Simulation summary

Q: What does DFT-PBEsol give for the (11-20) face of ordered GaP0.4As0.6 [R3m, rhombohedral] (film 3.9 angstroms in thickness)?
A: The valence band maximum below the vacuum level is 5.35 eV.

Task: estimate the r²SCAN+D3(BJ)-ATM result for a 2D sheet of ordered Ge0.5Si0.5P [Cm, monoclinic] (2 monolayers) (remark: doubtful).
Answer: valence band maximum below the vacuum level 5.47 eV

Q: What does r²SCAN+D3(BJ)-ATM give for the (0 1 0) face of AlInN4Sc2 [Cm, monoclinic] (film 4.7 angstroms in thickness)?
A: The valence band maximum below the vacuum level is 4.24 eV.

Task: estimate the AM05 result for the (11-20) face of AsSb [R3m, rhombohedral] (film 6.1 angstroms in thickness).
Answer: valence band maximum below the vacuum level 4.77 eV

Task: estimate the DFT-PBE result for the (11-20) face of AlCu2InO4 [P-3m1, trigonal] (film 7.8 angstroms in thickness).
Answer: valence band maximum below the vacuum level 4.58 eV

Q: What does DFT-PBE give for a sheet of 2H-CdI2 [P-3m1] (4 layers)?
A: The valence band maximum below the vacuum level is 6.23 eV.

Task: estimate the SCAN result for the (001) surface of AgReO4 [I41/a] (8.5 Å film).
Answer: valence band maximum below the vacuum level 7.40 eV

Q: What does PBE+D3(BJ)+SOC give for a 2D sheet of AsCd2I [P3m1, trigonal] (3 monolayers) (remark: doubtful)?
A: The valence band maximum below the vacuum level is 3.94 eV.

Task: estimate the DFT-PBEsol result for the (110) surface of Cs3BrI2 [P4/mmm] (9.4 Å film).
Answer: valence band maximum below the vacuum level 5.03 eV

Task: estimate the hybrid DFT (HSE06) result for a 2D sheet of ordered ZrTe0.5Se1.5.
Answer: valence band maximum below the vacuum level 5.44 eV

Q: What does hybrid DFT (HSE06) give for the (0 1 0) face of orthorhombic MgN2Si [Pna21, orthorhombic] (film 16.2 angstroms in thickness)?
A: The valence band maximum below the vacuum level is 6.37 eV.

Task: estimate the DFT-PBEsol result for the (11-20) surface of AlGaAs2 [P3m1] (12.0 Å film).
Answer: valence band maximum below the vacuum level 5.23 eV

Task: estimate the DFT (LDA) result for the (1 0 0) face of AsGaInP [Pmn21, orthorhombic] (film 6.2 angstroms in thickness).
Answer: valence band maximum below the vacuum level 5.32 eV

Q: What does DFT-PBEsol give for the (11-20) face of ordered AlP0.6As0.4 [R3m, rhombohedral] (film 5.9 angstroms in thickness)?
A: The valence band maximum below the vacuum level is 5.49 eV.

Task: estimate the DFT (r2SCAN) result for the (11-20) face of 2H-Si0.5Ge0.5 (H-passivated thin film, t = 9.9 Å).
Answer: valence band maximum below the vacuum level 4.72 eV

Q: What does HSE06@PBE give for the (0 1 0) face of O4TaY [P21/c, monoclinic] (film 4.9 angstroms in thickness)?
A: The valence band maximum below the vacuum level is 8.84 eV.

Task: estimate the DFT-PBEsol result for the (001) surface of Li4NH [I41/a] (7.4 Å film).
Answer: valence band maximum below the vacuum level 2.46 eV

Task: estimate the DFT (LDA) result for a 2D sheet of S5Sb8Se6Te.
Answer: valence band maximum below the vacuum level 5.29 eV

Task: estimate the DFT-PBEsol result for the (11-20) face of CuPt-ordered InAs0.5Sb0.5 [R3m, rhombohedral] (film 11.1 angstroms in thickness).
Answer: valence band maximum below the vacuum level 4.68 eV

Task: estimate the DFT (LDA) result for the (0 1 0) face of Ge2N2O [Cmc21, orthorhombic] (film 5.8 angstroms in thickness).
Answer: valence band maximum below the vacuum level 6.57 eV

Task: estimate the HSEsol result for the (11-20) face of BrKO3 [R3m, rhombohedral] (film 14.8 angstroms in thickness).
Answer: valence band maximum below the vacuum level 7.54 eV

Q: What does r²SCAN+D3(BJ) give for a sheet of CdCl2-type CdBr2 [R-3m] (3 layers)?
A: The valence band maximum below the vacuum level is 7.58 eV.

Q: What does r²SCAN+rVV10 give for the (11-20) face of GeSeSnTe [R3m, rhombohedral] (film 8.4 angstroms in thickness)?
A: The valence band maximum below the vacuum level is 4.98 eV.

Q: What does HSE06@PBE give for the (1 0 0) face of ordered Ga0.5Al0.5N [Pmn21, orthorhombic] (film 6.3 angstroms in thickness)?
A: The valence band maximum below the vacuum level is 6.77 eV.